Q: What does r²SCAN+rVV10 give for a neutral Si interstitial (Si_i) in tetragonal Rh2Sr2GeSi (P4mm) (24-atom cell)?
A: The N(E) within ~0.4 eV of E_F is 0.406 states/eV per atom.

Task: estimate the HSE12s result for monoclinic Pd11SiIn4 (Cm) (close pair).
Answer: N(E) within ~0.4 eV of E_F 0.265 states/eV per atom

Task: estimate the GGA-PBEsol result for a neutral C vacancy (VC) in zirconium carbosulfide MAX phase (32-atom cell) (remark: doubtful: the average over energy may be far from the value at the Fermi level itself, and can even change the other way).
Answer: N(E) within ~0.4 eV of E_F 0.337 states/eV per atom

Task: estimate the HSE result for Co4PdSe8 (I-4m2).
Answer: N(E) within ~0.4 eV of E_F 0.331 states/eV per atom

Task: estimate the HSE result for a Ta dopant on a Nb site (TaNb) in tetragonal ZnNbTi2 (P4/mmm) (1 in 8).
Answer: N(E) within ~0.4 eV of E_F 0.698 states/eV per atom

Q: What does DFT-LDA give for a Ga dopant on an Al site (GaAl) (site 1 of 2) in hexagonal AlCoTi (P6_3/mmc) (1 in 12) (remark: doubtful: the average over energy may be far from the value at the Fermi level itself, and can even change the other way)?
A: The N(E) within ~0.4 eV of E_F is 0.402 states/eV per atom.

Task: estimate the HSE result for Hf substituting for Sn in Ba2ScSnO6 (Fm-3m) (1 in 4).
Answer: N(E) within ~0.4 eV of E_F 0.579 states/eV per atom

Task: estimate the HSE result for an Ag dopant on a Zn site (AgZn) (site 1 of 3) in monoclinic AlZn3Ca2 (Cm) (16.7% Ag).
Answer: N(E) within ~0.4 eV of E_F 0.392 states/eV per atom

Task: estimate the HSE result for a Li dopant on a Cu site (LiCu) in rhombohedral Cu2BaSi (R-3m) (1 in 16).
Answer: N(E) within ~0.4 eV of E_F 0.312 states/eV per atom

Task: estimate the HSE result for a neutral Al vacancy (VAl) (4-fold site) in tetragonal Al3Zn5La2 (P-4m2) (40-atom cell).
Answer: N(E) within ~0.4 eV of E_F 0.409 states/eV per atom

Task: estimate the r²SCAN result for a W dopant on an Au site (WAu) in cubic In2Au (Fm-3m) (1 in 8).
Answer: N(E) within ~0.4 eV of E_F 0.370 states/eV per atom

Q: What does HSE give for Ca substituting for Sr (3-fold site) in Sr5As3 (P63/mcm) (1 in 20)?
A: The N(E) within ~0.4 eV of E_F is 0.201 states/eV per atom.

Q: What does MS-B86bl give for monoclinic HfSc2Ca3As6 (C2/m)?
A: The N(E) within ~0.4 eV of E_F is 0.401 states/eV per atom.

Q: What does TM give for an In dopant on a Sb site (InSb) (next to 3 Cr and 3 Fe) in trigonal Fe3CrSb4 (P-3m1) (1 in 16)?
A: The N(E) within ~0.4 eV of E_F is 0.839 states/eV per atom, the near-E_F spin polarization is -29.74 %, the cell spin magnetic moment is 33.83 Bohr magnetons and the highest spin magnetic moment among all atomic sites is 2.945 Bohr magnetons.

Q: What does DFT-LDA give for tetragonal AlY2MgN (P4/mmm)?
A: The N(E) within ~0.4 eV of E_F is 0.264 states/eV per atom.

Task: estimate the MGGAC result for a Bi dopant on an As site (BiAs) in tetragonal ordered ScAs0.5Sb0.5 (P4/mmm) (1 in 8).
Answer: N(E) within ~0.4 eV of E_F 0.120 states/eV per atom